| compound | space group | system | method | remark | ionization energy [eV] |
|---|---|---|---|---|---|
| Cd2OS | Cm, No. 8 | (010) slab, 3.9 Å film | HSE06 | - | 6.71 |
| TaInO4 | Cmmm, No. 65 | (100) slab, 6.8 Å film | PBEsol | - | 7.32 |
| In3P2As | P6_3mc, No. 186 | (10-10) slab, 7.3 Å film | mBEEF | - | 5.41 |
| SnSrS2 | Pmn2_1, No. 31 | (110) slab, 11.7 Å film | optB86b-vdW | - | 3.36 |
| RuOsP4 | P2/m, No. 10 | (110) slab, 5.0 Å film | r²SCAN | - | 4.81 |
| WZnO4 | P2_1/c, No. 14 | (010) slab, 9.3 Å film | HISS | - | 9.37 |
| AuCsS | Cmcm, No. 63 | (100) slab, 10.4 Å film | HISS | doubtful: the k-mesh, or the interpolation on it, may be too coarse | 4.77 |
| pseudo-scheelite CsO4I | - | (001) slab, 7.2 Å film | HSE03+SOC | - | 8.46 |
| RbKC2 | Pnma | (010) surface, 11.4 Å film | PBEsol | - | 3.49 |
| Al2Si2O7 | C2/m, No. 12 | (010) slab, 12.2 Å film | PBEsol | - | 7.55 |
| SnSeTe | Pnma, No. 62 | (010) slab, 8.1 Å film | PBEsol+D3 | - | 4.81 |
| La2CoMnO6 | R-3 | (11-20) surface, 8.2 Å film | HSE06 | - | 5.85 |